{"compound": "wurtzite cadmium selenide", "space_group": "No. 186", "system": "nickel interstitial", "method": "HSE", "nearest-neighbour distance d_NN of Ni (neighbour: Se), charge +2 [Å]": 2.38, "nearest-neighbour distance d_NN of Ni (neighbour: Se), charge +1 [Å]": 2.34}
{"compound": "Ni_Mo defect in a free-standing 2H-MoSe2 monolayer", "method": "HSE", "remark": "such sites, shapes and spins missed their lab check", "d_min(Ni–Se) in charge state +1 [Å]": 2.32, "Ni Bader charge, charge state +1 [e]": 0.33, "d_min(Ni–Se) in charge state 0 [Å]": 2.31, "Ni Bader charge, charge state 0 [e]": 0.35, "d_min(Ni–Se) in charge state -1 [Å]": 2.52, "Ni Bader charge, charge state -1 [e]": 0.61}
{"compound": "α-germanium monoselenide", "space_group": "No. 62", "system": "nickel-for-germanium substitution", "method": "DD-RSH-CAM", "nearest-neighbour distance d_NN of Ni (neighbour: Se), charge 0 [Å]": 2.42, "Ni displacement from the ideal lattice site, charge state 0 [Å]": 0.35}
{"compound": "2H-tungsten diselenide", "space_group": "No. 194", "system": "nickel interstitial", "method": "DD-RSH-CAM", "remark": "this charge state isn't settled", "nearest-neighbour distance d_NN of Ni (neighbour: Se), charge +2 [Å]": 2.53, "nearest-neighbour distance d_NN of Ni (neighbour: Se), charge +1 [Å]": 2.30, "nearest-neighbour distance d_NN of Ni (neighbour: Se), charge 0 [Å]": 2.31}